Crystal & Symmetry & Case & Functional & Result \\
\hline
Al$_{5}$N$_{4}$As & Cm, no. 8 & oxygen at the nitrogen position (ON) (site 1 of 2), 1/12 substitution & TM & N(E) within ~0.4 eV of E$_{F}$ 0.065 states/eV per atom \\
Mg$_{8}$Pd$_{2}$Sn$_{3}$ & Cmmm, no. 65 & neutral magnesium-site vacancy (VMg) (7-fold site), 26-site supercell & HSE06 hybrid DFT & N(E) within ~0.4 eV of E$_{F}$ 0.283 states/eV per atom \\
Ru5Pt3 & Cmm2 & neutral Ru vacancy (next to 4 Pt and 8 Ru), 32-atom cell & DFT (PBEsol) & N(E) within ~0.4 eV of E$_{F}$ 1.174 states/eV per atom \\
Ti$_{2}$PtSi$_{2}$ & P4/mbm, no. 127 & - & r2SCAN+SOC & N(E) within ~0.4 eV of E$_{F}$ 0.566 states/eV per atom \\
Au$_{2}$Bi$_{3}$ & P6$_{3}$/mmc, no. 194 & neutral bismuth-site vacancy (VBi) (6-fold site), 30-site supercell & HSE06 hybrid DFT & N(E) within ~0.4 eV of E$_{F}$ 0.379 states/eV per atom \\
Cu$_{3}$AsS$_{4}$ & P$\bar{4}$3m, no. 215 & iridium at the copper position (IrCu), 1/12 substitution & HSE06 hybrid DFT & N(E) within ~0.4 eV of E$_{F}$ 0.176 states/eV per atom \\
MnIr4Ga3 & I4/mmm & - & DFT (PBEsol) & N(E) within ~0.4 eV of E$_{F}$ 0.339 states/eV per atom; spin polarization P close to the Fermi level 56.98 %; maximum atom-resolved spin moment 3.562 μB \\
LaRh2P2 & P3221 & neutral Rh-on-P antisite, 30-atom cell & r2SCAN meta-GGA & N(E) within ~0.4 eV of E$_{F}$ 0.448 states/eV per atom \\
IrRh$_{6}$Co$_{7}$ & P3m1, no. 156 & copper at the cobalt position (CuCo) (site 7 of 7), 14.3% Cu-doped & DFT (PBEsol) & N(E) within ~0.4 eV of E$_{F}$ 1.258 states/eV per atom; spin polarization P close to the Fermi level -8.25 %; net μ$_{spin}$ per cell 11.58 μB; maximum atom-resolved spin moment 1.804 μB \\
Ru$_{7}$Rh$_{2}$Pt$_{5}$ & P3m1, no. 156 & - & MS-PBEl & N(E) within ~0.4 eV of E$_{F}$ 1.167 states/eV per atom \\
Ti3AlC & R-3m & Ni substituting for Al, 1 in 7 & r2SCAN meta-GGA & N(E) within ~0.4 eV of E$_{F}$ 0.632 states/eV per atom \\
BaIn$_{4}$Ga$_{3}$ & P4/mmm, no. 123 & neutral gallium-site vacancy (VGa) (8-fold site), 32-site supercell & HSE06 hybrid DFT & N(E) within ~0.4 eV of E$_{F}$ 0.280 states/eV per atom \\